Simulation summary

* NaLiSi2O5·2H2O (C2/c): r2SCAN meta-GGA average second-order on-site IFC of Na atoms 52 N/m, average second-order on-site IFC of Li atoms 77 N/m, average second-order on-site IFC of H atoms 274 N/m, average second-order on-site IFC of Si atoms 772 N/m, average second-order on-site IFC of O atoms 413 N/m
* MnSc2O4 (Fd-3m, cubic): r²SCAN+U average second-order on-site IFC of Mn atoms 136 N/m, average second-order on-site IFC of Sc atoms 269 N/m, average second-order on-site IFC of O atoms 183 N/m
* NaCdVO4 (Cmcm): r2SCAN meta-GGA average second-order on-site IFC of Na atoms 51 N/m, average second-order on-site IFC of Cd atoms 130 N/m, average second-order on-site IFC of V atoms 804 N/m, average second-order on-site IFC of O atoms 228 N/m
* Bi2ZnCoO6 (R3, rhombohedral): r²SCAN+U average second-order on-site IFC of Bi atoms 184 N/m, average second-order on-site IFC of Zn atoms 132 N/m, average second-order on-site IFC of Co atoms 427 N/m, average second-order on-site IFC of O atoms 155 N/m
* alpha-Sr2V2O7 (P-1, triclinic): r2SCAN meta-GGA average second-order on-site IFC of Sr atoms 95 N/m, average second-order on-site IFC of V atoms 818 N/m, average second-order on-site IFC of O atoms 245 N/m
* La2Zr2O7 (C2/m, monoclinic): r2SCAN meta-GGA average second-order on-site IFC of La atoms 209 N/m, average second-order on-site IFC of Zr atoms 446 N/m, average second-order on-site IFC of O atoms 172 N/m
* Sc3S4 (C2/m, monoclinic): r2SCAN meta-GGA average second-order on-site IFC of Sc atoms 124 N/m, average second-order on-site IFC of S atoms 130 N/m
* Rb2LiGaF6 (R-3m, rhombohedral): r2SCAN meta-GGA average second-order on-site IFC of Rb atoms 51 N/m, average second-order on-site IFC of Li atoms 40 N/m, average second-order on-site IFC of Ga atoms 378 N/m, average second-order on-site IFC of F atoms 106 N/m